First-principles data

Q: What does HSE06, as a correction to r²SCAN+rVV10 give for the (010) GaLa2N3 surface (space group C2/c, #15) (remark: edges about 0.9 eV deeper on a face of like energy)?
A: The ionization energy of the lowest-energy surface (HSE06) is 2.73 eV and the EA (HSE06) is 0.10 eV.

Task: estimate the HSE06, as a correction to r²SCAN result for the (100) Sn2BaO5 surface (space group C2/c, #15).
Answer: ionization energy of the lowest-energy surface (HSE06) 4.58 eV and EA (HSE06) 1.44 eV

Task: estimate the HSE06, as a correction to r²SCAN+rVV10 result for the (100) surface of TlIn2O3(OH)3 (space group Pnma).
Answer: ionization energy of the lowest-energy surface (HSE06) 7.97 eV and EA (HSE06) 5.09 eV

Task: estimate the HSE06, as a correction to r²SCAN result for the (100) Ta2YCsO7 surface (space group Pmc21, #26).
Answer: ionization energy of the lowest-energy surface (HSE06) 5.27 eV and EA (HSE06) 0.39 eV

Q: What does HSE06, as a correction to r²SCAN+rVV10 give for the (120) surface of InNHF (space group Pmn21) (remark: a learned potential puts a cut that couldn't be used 0.19 J/m² lower)?
A: The ionization energy of the lowest-energy surface (HSE06) is 7.09 eV and the EA (HSE06) is 4.66 eV.

Task: estimate the HSE06, as a correction to r²SCAN result for the (01-12) PbCsF3 surface (space group R-3, #148).
Answer: ionization energy of the lowest-energy surface (HSE06) 6.08 eV and EA (HSE06) 0.59 eV

Task: estimate the HSE06, as a correction to r²SCAN result for the (100) Ta4CuY2CsO14 surface (space group P21/c, #14).
Answer: ionization energy of the lowest-energy surface (HSE06) 2.87 eV and EA (HSE06) 0.23 eV

Q: What does HSE06, as a correction to r²SCAN give for the (0001) HfMgDyK3O6 surface (space group P6322, #182) (remark: 4f levels left out)?
A: The ionization energy of the lowest-energy surface (HSE06) is 1.84 eV and the EA (HSE06) is -3.85 eV.

Task: estimate the HSE06, as a correction to r²SCAN+rVV10 result for the (100) AlGa2InHg2S8 surface (space group P-4, #81).
Answer: ionization energy of the lowest-energy surface (HSE06) 7.51 eV and EA (HSE06) 4.79 eV

Q: What does HSE06, as a correction to r²SCAN+rVV10 give for the (100) GaHgBS4 surface (space group I-4, #82)?
A: The ionization energy of the lowest-energy surface (HSE06) is 7.22 eV and the EA (HSE06) is 4.59 eV.

Task: estimate the HSE06, as a correction to r²SCAN+rVV10 result for the (011) InTlBr3 surface (space group P21/c, #14).
Answer: ionization energy of the lowest-energy surface (HSE06) 6.72 eV and EA (HSE06) 3.13 eV

Q: What does HSE06, with the vacuum from r²SCAN give for the (001) surface of Ruddlesden-Popper SrLa2Al2O7 (space group I4/mmm)?
A: The ionization energy of the lowest-energy surface (HSE06) is 4.81 eV and the EA (HSE06) is 0.44 eV.

Q: What does HSE06, as a correction to r²SCAN give for the (10-14) DyKO2 surface (space group R-3m, #166) (remark: 4f levels left out)?
A: The ionization energy of the lowest-energy surface (HSE06) is 4.97 eV and the EA (HSE06) is -0.56 eV.

Task: estimate the HSE06, as a correction to r²SCAN+rVV10 result for the (0001) Ca2InOHS3 surface (space group R-3m, #166).
Answer: ionization energy of the lowest-energy surface (HSE06) 7.54 eV and EA (HSE06) 4.49 eV

Task: estimate the HSE06, as a correction to r²SCAN+rVV10 result for the (0001) MoW3Ta3LaS14 surface (space group P-6, #174).
Answer: ionization energy of the lowest-energy surface (HSE06) 3.40 eV and EA (HSE06) 1.86 eV

Q: What does HSE06, as a correction to r²SCAN+rVV10 give for the (11-20) surface of AgCl (space group P63/mmc) (remark: about 1.0 eV less on a face of like energy)?
A: The ionization energy of the lowest-energy surface (HSE06) is 7.83 eV and the EA (HSE06) is 5.02 eV.
When AgCl (Fm-3m) is measured, the ionisation energy is 7.55 eV (UPS) and the electron affinity is 3 eV.

Task: estimate the HSE06, as a correction to r²SCAN+rVV10 result for the (110) In7TlP8S32 surface (space group P-4, #81).
Answer: ionization energy of the lowest-energy surface (HSE06) 7.25 eV and EA (HSE06) 4.56 eV

Task: estimate the HSE06, as a correction to r²SCAN result for the (112) RbBa2O5P surface (space group I4/mcm, #140) (remark: about 0.4 eV more on a face of like energy).
Answer: ionization energy of the lowest-energy surface (HSE06) 2.94 eV and EA (HSE06) -1.43 eV

Task: estimate the HSE06, as a correction to r²SCAN+rVV10 result for the (100) Ga2HgS4 surface (space group I-4, #82) (remark: about 0.4 eV less on a face of like energy).
Answer: ionization energy of the lowest-energy surface (HSE06) 7.44 eV and EA (HSE06) 4.65 eV

Task: estimate the HSE06, with the vacuum from r²SCAN+rVV10 result for the (0001) surface of TlErZnS3 (space group R-3m) (remark: 4f levels left out).
Answer: ionization energy of the lowest-energy surface (HSE06) 4.20 eV

Q: What does HSE06, as a correction to r²SCAN+rVV10 give for the (101) CdHgGeS4 surface (space group I-4, #82)?
A: The ionization energy of the lowest-energy surface (HSE06) is 7.08 eV and the EA (HSE06) is 4.38 eV.

Q: What does HSE06, as a correction to r²SCAN+rVV10 give for the (10-11) CuRb5Sb2 surface (space group R-3m, #166)?
A: The ionization energy of the lowest-energy surface (HSE06) is 2.03 eV and the EA (HSE06) is 0.65 eV.

Task: estimate the HSE06, as a correction to r²SCAN result for the (02-1) Hf3La4O12 surface (space group P-1, #2).
Answer: ionization energy of the lowest-energy surface (HSE06) 6.64 eV and EA (HSE06) 0.99 eV

Q: What does HSE06, as a correction to r²SCAN+rVV10 give for the (0001) Lu2Sc2O6H2Se surface (space group R-3m, #166)?
A: The ionization energy of the lowest-energy surface (HSE06) is 2.45 eV and the EA (HSE06) is -0.55 eV.

Q: What does HSE06, as a correction to r²SCAN+rVV10 give for the (001) Hg2SO3F4 surface (space group P21, #4)?
A: The ionization energy of the lowest-energy surface (HSE06) is 9.29 eV and the EA (HSE06) is 6.69 eV.

Q: What does HSE06, as a correction to r²SCAN give for the (10-12) surface of BaMgO2 (space group P3121) (remark: about 1.5 eV more on a face of like energy)?
A: The ionization energy of the lowest-energy surface (HSE06) is 4.43 eV and the EA (HSE06) is -0.33 eV.

Q: What does HSE06, as a correction to r²SCAN+rVV10 give for the (010) InNHBr surface (space group Pmn21, #31)?
A: The ionization energy of the lowest-energy surface (HSE06) is 7.17 eV and the EA (HSE06) is 4.55 eV.

Task: estimate the HSE06, as a correction to r²SCAN result for the (100) surface of Ba2SrO3 (space group Pnma).
Answer: ionization energy of the lowest-energy surface (HSE06) 4.08 eV and EA (HSE06) 0.43 eV

Q: What does HSE06, as a correction to r²SCAN+rVV10 give for the (001) GeAsS3F surface (space group C2/m, #12) (remark: about 2.7 eV less on a face of like energy)?
A: The ionization energy of the lowest-energy surface (HSE06) is 8.19 eV and the EA (HSE06) is 5.29 eV.

Task: estimate the HSE06, as a correction to r²SCAN+rVV10 result for the (001) In2HgSiSe4S2 surface (space group P-4, #81).
Answer: ionization energy of the lowest-energy surface (HSE06) 6.75 eV and EA (HSE06) 5.12 eV

Task: estimate the HSE06, as a correction to r²SCAN+rVV10 result for the (100) surface of Hg2CdSe2S (space group Cmc21).
Answer: ionization energy of the lowest-energy surface (HSE06) 5.95 eV and EA (HSE06) 5.28 eV

Q: What does HSE06, as a correction to r²SCAN give for the (100) Ba4Sr3O12 surface (space group C2/c, #15)?
A: The ionization energy of the lowest-energy surface (HSE06) is 2.48 eV and the EA (HSE06) is -1.18 eV.